{"compound": "NiIn2(101) slab", "space_group": "I4/mcm, no. 140", "system": "film thickness 4.2 Å", "method": "DFT (PBEsol)", "remark": "doubtful", "density of states within about 0.2 eV of the Fermi level [states/eV per atom]": 0.847}
{"compound": "HfTaNbC3(110) slab", "space_group": "I4mm, no. 107", "system": "film thickness 9.1 Å", "method": "PW91", "density of states within about 0.2 eV of the Fermi level [states/eV per atom]": 0.241}
{"compound": "FeCo4(001) slab", "space_group": "Immm, no. 71", "system": "film thickness 6.3 Å", "method": "vdW-DF-cx", "density of states within about 0.2 eV of the Fermi level [states/eV per atom]": 1.129, "spin polarisation near the Fermi level [%]": -71.83, "largest spin moment on one atom [μB]": 2.679}
{"compound": "TiSi", "system": "(001) thin film, approximately 10 Å thick, with V on the outermost Si sites", "method": "DFT-LDA", "density of states within about 0.2 eV of the Fermi level [states/eV per atom]": 1.003, "spin polarisation near the Fermi level [%]": -2.16, "largest spin moment on one atom [μB]": 0.278}
{"compound": "SrPtZnGa", "space_group": "R3m", "system": "(11-20) surface, 10.9 Å film", "method": "DFT (PBEsol)", "density of states within about 0.2 eV of the Fermi level [states/eV per atom]": 0.543}
{"compound": "CdCu2(110) slab", "space_group": "I4/mmm, no. 139", "system": "film thickness 4.4 Å", "method": "DFT (PBE)", "density of states within about 0.2 eV of the Fermi level [states/eV per atom]": 0.384}
{"compound": "AuCu(11-20) slab", "space_group": "P-6m2, no. 187", "system": "film thickness 7.1 Å", "method": "r2SCAN meta-GGA", "density of states within about 0.2 eV of the Fermi level [states/eV per atom]": 0.313}
{"compound": "BaSrPt2Sb6(110) slab", "space_group": "Amm2, no. 38", "system": "film thickness 5.3 Å", "method": "DFT (PBE)", "remark": "doubtful", "density of states within about 0.2 eV of the Fermi level [states/eV per atom]": 0.123}
{"compound": "tetragonal rutile VO2", "method": "DFT (PBE)", "density of states within about 0.2 eV of the Fermi level [states/eV per atom]": 0.787}
{"compound": "TaW3S8", "space_group": "Cm, no. 8", "system": "2D form, 2L", "method": "DFT-LDA", "density of states within about 0.2 eV of the Fermi level [states/eV per atom]": 0.290}
{"compound": "AuSbTe2", "space_group": "R3m", "system": "(11-20) surface, 8.3 Å film", "method": "SCAN", "density of states within about 0.2 eV of the Fermi level [states/eV per atom]": 0.547}
{"compound": "SiWO4(100) slab", "space_group": "Cmmm, no. 65", "system": "film thickness 9.5 Å", "method": "DFT (PBEsol)", "density of states within about 0.2 eV of the Fermi level [states/eV per atom]": 0.113}
{"compound": "TiAl2", "system": "(010) thin film, approximately 12 Å thick, with Si on the outermost Al sites", "method": "DFT (PBE)", "density of states within about 0.2 eV of the Fermi level [states/eV per atom]": 0.559}
{"compound": "NbSiAs", "system": "(100) film, about 10 Å thick, with Sn for the outermost As", "method": "r2SCAN meta-GGA", "density of states within about 0.2 eV of the Fermi level [states/eV per atom]": 0.456}
{"compound": "SrAu2As2(100) slab", "space_group": "P4/nmm, no. 129", "system": "film thickness 9.0 Å", "method": "DFT (PBEsol)", "density of states within about 0.2 eV of the Fermi level [states/eV per atom]": 0.412}
{"compound": "Au3In", "space_group": "Pmmn", "system": "(100) surface, 9.4 Å film", "method": "PW91", "density of states within about 0.2 eV of the Fermi level [states/eV per atom]": 0.414}